Simulation summary

Within r2SCAN, CuGa5Se8 (P-42m) is found to have a nearest-neighbour Ga–Se distance of 2.39 Å and a nearest-neighbour Cu–Se distance of 2.41 Å.
Within r2SCAN, CaF6Pa (Fm-3m, no. 225) is found to have a CB1–CB2 separation within the CBM spin channel of 0.00 eV, an absolute energy difference between the majority- and minority-spin conduction band edges of 0.03 eV, a density-of-states mass md* for holes of 32 m0 and a NV (300 K) of 4.5e+21 cm^-3.
CaGa3Sc2 (P4/mmm, no. 123) was studied in r2SCAN, where its nearest-neighbour Sc–Ga distance equals 2.88 Å and its nearest-neighbour Ca–Ga distance equals 3.14 Å.
Within r2SCAN+rVV10, C12H17NO3S (P-1, no. 2) is found to have a computed Eg^dir of 3.97 eV.
AsBaBeH (P4/nmm, no. 129) was studied in r2SCAN, where its density of states effective mass for electrons equals 0.46 m0, its effective DOS Nc (T = 300 K) equals 7.8e+18 cm^-3, its energy difference between the first and second conduction bands equals 0.16 eV, its mh equals 0.84 m0, its density-of-states mass md* for holes equals 2.8 m0 and its NV (300 K) equals 1.2e+20 cm^-3.
Within HSE06, brannerite-type magnesium metavanadate is found to have a computed bandgap energy of 4.16 eV.
Within r2SCAN+rVV10, Ag2InS4Sb (Pmn21, no. 31) is found to have an elastic stiffness constant C44 of 5.8 GPa, an elastic stiffness constant C55 of 14.6 GPa and an elastic stiffness constant C66 of 16.4 GPa.
HfMn2 (P63/mmc, no. 194) was studied in r2SCAN, where its perceptual lightness L* equals 80, its colour parameter a* equals 0.00, its CIELAB b* (+ yellow, − blue) equals 3 and its C* value in CIELAB color space equals 3.